Calculated properties

According to RPBE, the Si vacancy on Si-terminated C11b MoSi2(112) (top atoms shifted to the lowest form found in the cut's own cell) (remark: the same calculation in r2SCAN missed its lab check on pure metals' adatoms; may depend on the cell's size; this form of the face wouldn't be stable in equilibrium) has an activation energy for migration along [11-1] of 0.94 eV and a diffusion barrier Em perpendicular to [11-1] of 0.20 eV.

According to r2SCAN+rVV10, 6L WS2 (AbA/CaC/AbA/BcB/AbA/BcB) (sites lettered from the bottom, anions in capitals) (remark: not checked against measurements) has a VBM at Γ relative to the vacuum level above of -5.343 eV, a contribution of layer 1 from the bottom to the valence band maximum of 1 %, a contribution of layer 2 from the bottom to the valence band maximum of 8 %, a contribution of layer 3 from the bottom to the valence band maximum of 25 %, a contribution of layer 4 from the bottom to the valence band maximum of 38 % and a contribution of layer 5 from the bottom to the valence band maximum of 23 %.

At the binary-encounter-Bethe (BEB) theory on G0W0 levels//ωB97X-D3(BJ) level, gaseous PdCl2(tmeda) (name: dichloro(tetramethylethylenediamine)palladium) (remark: not checked against measurements) shows a total electron impact ionisation cross-section at 10 eV of 0.903 Å², a total electron impact ionisation cross-section at 12 eV of 3.06 Å², a total electron impact ionisation cross-section at 15 eV of 7.05 Å², a total electron impact ionisation cross-section at 20 eV of 14.7 Å², a total electron impact ionisation cross-section at 30 eV of 25.8 Å² and a total electron impact ionisation cross-section at 50 eV of 34.9 Å².

According to r2SCAN with semicore states, an In atom (bonded to 6 O at 2.12 to 2.59 Å) in a-In-Zn-O (cation ratio In:Zn = 1:2) (defect-free, quenched sample 4) (remark: such values missed their lab check, which had only other elements; a learned potential made the glass; the sign means little, as η is near 1) has a C_Q(¹¹⁵In) of -197 MHz.

At the binary-encounter-Bethe (BEB) theory on G0W0 levels//ωB97X-D3(BJ) level, gaseous Zn(nBu) (name: butylzinc) (remark: not checked against measurements) shows a total electron impact ionisation cross-section at 50 eV of 14.5 Å², a total electron impact ionisation cross-section at 70 eV of 15.3 Å², a total electron impact ionisation cross-section at 100 eV of 14.9 Å², a total electron impact ionisation cross-section at 200 eV of 12.1 Å², a total electron impact ionisation cross-section at 500 eV of 7.45 Å² and a total electron impact ionisation cross-section at 1000 eV of 4.65 Å².

At the DD-PBE0 on HSE06 geometries level, an In_{Sn} center in cassiterite (tin(IV) oxide) (charge 0, spin 1/2, about Cs symmetry, nucleus: O with 2 Sn at 2.15 to 2.17 Å and 1 In at 2.29 Å, with the most spin) shows an a_iso(¹⁷O) of -51.2 MHz, an electron–nuclear dipolar coupling constant T for ¹⁷O (A∥ = A_iso + 2T) of -131 MHz, an electric quadrupole interaction constant eQV_zz/h of O-17 of -13.5 MHz and a Voronoi atomic spin population ρ of 0.891 electrons.

According to r2SCAN, an O atom (bonded to 2 In and 1 Ga; 3.60 Å from the defect) at an O vacancy holding one H (charge +1; as H on metal; the missing O was bonded to 1 In and 2 Ga; nearest metals Ga at 1.7 Å, Ga at 2.1 Å, In at 2.5 Å, Ga at 3.0 Å and Zn at 3.6 Å) in amorphous InGaZnO_x (In/Ga/Zn molar ratio 3/2/1) (remark: not checked against measurements; a learned potential made the glass; without the cell's charged background, about 0.2 eV higher per unit of positive charge; with the core hole its sign may differ) has an initial-state O 1s binding energy relative to the average for oxygen in the defect-free film of 0.04 eV and an initial-state O 1s core-level binding energy shift relative to the same atom in the defect-free structure of -0.02 eV.

According to rev-vdW-DF2, the reaction Al(CH3CH(CH2)CH3)3Cl* + Cu* → Al(CH3CH(CH2)CH3)2Cl* + Cu(CH3CH(CH2)CH3)* on Al/Cu-terminated θ-CuAl2(101) (remark: this method missed its lab check; only an estimate, as no saddle converged) has an activation energy relative to the separately adsorbed reactants of 0.56 eV.

At the r2SCAN level, a Rh_{B} center in niobium diboride (NbB2) (#191) (remark: not checked against measurements; the ideal crystal is unstable in this method) shows a solution energy of Rh relative to bulk Rh and bulk B of 1.58 eV.

At the LAK on r2SCAN geometries level, an O atom (bonded to 1 Ga and 3 Zn; 3.30 Å from the defect) at an O vacancy with one H 3.7 Å away (charge -1; as H on metal; the missing O was bonded to 2 Ga and 1 Zn; the metals nearest to the vacant site are Zn at 1.4 Å, In at 1.9 Å, Zn at 2.3 Å, Ga at 3.0 Å and Zn at 3.3 Å) in amorphous InGaZnO_x (In/Ga/Zn molar ratio 1/1/2) (remark: such values missed their lab check; a learned potential made the glass; metals trap two of the electrons, and in HSE06 such forms are almost never as stable as charge +1; the sign means little, as η is near 1) shows a ¹⁷O quadrupole coupling C_Q (eQV_zz/h) of 2.59 MHz.

At the RPBE//rev-vdW-DF2 level, COOH on CH2CHCHCH2-precovered Mo(110) (1.8 CH2CHCHCH2/nm²) (1.12 nm² cell) (remark: the same calculation in rev-vdW-DF2 missed its lab check on clean surfaces; the layer has a lower arrangement that the search missed) shows a formation energy referenced to gas-phase H2O, CH4 and H2 of 1.55 eV and a shift in adsorption energy vs. the clean surface (positive if weaker) of 0.01 eV.

According to r2SCAN with semicore states, an O atom (bonded to 2 In and 1 Zn at 1.95 to 2.09 Å) in a-In-Zn-O (cation ratio In:Zn = 1:1) (defect-free, quenched sample 7) (remark: such values missed their lab check; a learned potential made the glass) has a ¹⁷O quadrupole coupling C_Q (eQV_zz/h) of 4.24 MHz.

According to r2SCAN, InP (F-43m) with 6.25% of the In atoms replaced by Pb (1.2×10²¹ cm⁻³) (periodic array of neutral dopants, at the undoped r2SCAN+rVV10 lattice, no spin-orbit coupling) (remark: not checked against measurements; its carriers are neither clearly free nor bound) has an EV(doped) − EV(undoped) with the host cores aligned of -0.015 eV, a fraction of spectral weight preserved at the valence band edge of 99 %, a Pb character at the top of the valence band of 1.2 % and an Ev(minority spin) − Ev(majority spin) of 0.038 eV.

According to r2SCAN ΔSCF on r2SCAN+rVV10 geometries, an F atom (in F4W; bonded to W; accepting an H bond from O; one of 3 alike) of the adsorbed product of the step O-H* + O-WF5* → (O)2WF4* + HF (earlier: WF6 binds at O-H and loses F as HF) on amorphous InGaZnO4 with 6.9 OH per nm² (coverage 0.86 per nm²) (remark: its lab check passed, but had no case like this; one small patch, and a learned potential made the glass; the surface is metastable, as it has a lower form; the product may have lower forms) has a binding energy Eb of the fluorine 1s level with respect to the vacuum level of the surface without adsorbates (calibrated to one measured line) of 689.93 eV.

According to r2SCAN+rVV10//rev-vdW-DF2, the reaction SiH3CH3* → CH3* + SiH3* on Si-terminated PtSi(011) (axes b < a < c) precovered with 6.3 Cl per nm² (1.58 nm² cell) (remark: the same calculation in rev-vdW-DF2 missed its lab check on clean surfaces' barriers; the surface itself rearranges; only an estimate, as no saddle converged) has an activation barrier relative to the adsorbed reactant of 2.16 eV and a reverse reaction barrier with respect to separately adsorbed products of 1.74 eV.

At the r2SCAN level, the (Zr_{Y} + V_{O}) complex in cubic yttrium sesquioxide (charge -1, on the Y site with 6 O at 2.25 to 2.33 Å) (remark: such values missed their lab check; the ground state's spin is unsure) shows an O 1s XPS binding energy shift from the pristine host (initial-state approximation, one atom 3.6 Å away from the defect center) of -0.23 eV, an O 1s XPS binding energy shift from the pristine host (initial-state approximation, one atom 3.7 Å away from the defect center) of -0.12 eV, an O 1s XPS binding energy shift from the pristine host (initial-state approximation, one atom 3.8 Å away from the defect center) of -0.15 eV, an O 1s XPS binding energy shift from the pristine host (initial-state approximation, one atom 4.8 Å away from the defect center) of -0.26 eV, an O 1s XPS binding energy shift from the pristine host (initial-state approximation, one atom 5.2 Å away from the defect center) of -0.29 eV and an O 1s XPS binding energy shift from the pristine host (initial-state approximation, one atom 5.5 Å away from the defect center) of -0.37 eV.

According to HISS, an O dangling bond (backed by one Si) with added F near the interface of SiO2 on Si(001) (4.0 Å into the amorphous SiO2 from interface 1) (remark: one site in one model; a lower structure may be missing; the passivant doesn't stay bonded at the defect; the defect moves or rebonds away from this site; the same calculation in HSE06 missed its lab check) has a (-1/-2) charge transition level above the Si VBM of 0.80 eV.

At the HSE06 on r2SCAN geometries level, Si on C's site at the Si core of the basal 90° Shockley partial in SiC (P63mc) (4H polytype, Burgers vector 1/3⟨1-100⟩, line along ⟨11-20⟩, glide plane (0001), core structure: glide set, with the single-period reconstruction, one defect per 12.3 Å of line) (remark: the same calculation in r2SCAN missed its lab check in Si) shows a binding energy to the dislocation (positive = attractive) at a Fermi level 0.76 eV above the VBM of 2.94 eV and a binding energy to the dislocation (positive = attractive) at a Fermi level 2.61 eV above the VBM of 2.38 eV.

According to DD-RSH-CAM, a Gd_{Mo} center in 3R-moly disulfide (#160) (remark: a charge may not be stable; this method missed its lab check) has a minimum stable charge state of -3 e.

At the r2SCAN level, a Nb_{Si} center in zircon-type hafnium(IV) silicate (remark: the spin is unsure) shows a local magnetic moment on the Nb atom in charge state -1, within its PAW sphere of 1.31 Bohr magnetons and a local magnetic moment on the Nb atom in charge state -4, within its PAW sphere of 0.54 Bohr magnetons.

At the r2SCAN level, the 12 non-hydroxyl O atoms (those within 4 Å of the defect) at interstitial H (charge -1; as a hydroxyl; nearest metals In at 2.6 Å, In at 2.7 Å, In at 2.7 Å, In at 2.7 Å and In at 2.7 Å) in amorphous InGaZnO_x (In/Ga/Zn molar ratio 4/1/1) (remark: not checked against measurements; a learned potential made the glass; the structure isn't a minimum in HSE06; it may ionize in a larger cell; metals trap two of the electrons, and in HSE06 such forms are almost never as stable as charge +1; without the cell's charged background, about 0.2 eV higher per unit of positive charge) shows an initial-state contribution to the mean oxygen 1s binding-energy shift from the same atoms in the absence of the defect of 0.01 eV.

At the B3LYP-D4/C-PCM level, the first intermediate in the aqueous cleavage of the Si-N bond of SiH(OH)2-NHSiH3 (a cluster model of silicon nitride) by HF2⁻ with NH4⁺ (3 further explicit waters, etchant at 1 mol/L, its parts already together, associative path; at this point: adduct) shows a Si-N bond distance (bond to the leaving group) of 1.736 angstrom, a Si–F distance to the incoming group of 1.766 angstrom and an angle between the newly formed bond and the leaving-group bond of 89 deg.

At the r2SCAN with HSE06 band edges level, a Sn_{Zn} center in ordered Mg0.5Zn0.5O (#26) (an ordered alloy, in the growth that favours it most, with chemical potentials relative to the elements of 0 eV for Sn and -0.43 eV for Zn) (remark: the host itself is unstable; the chemical potentials are unsure; an unsure finite-size correction; not checked against measurements) shows an E_f(q = +2, EF = E_VBM) of -4.00 eV and a formation energy with the Fermi level at midgap of -0.13 eV.

At the optB88-vdW//rev-vdW-DF2 level, the loss of one O atom from adsorbed CH2C(O)CHC(O)O to the Rh(100) surface, leaving CH2C(O)CHCO* and O* (remark: not checked against measurements) shows an energy change of the surface reaction, each species adsorbed on its own of -0.08 eV.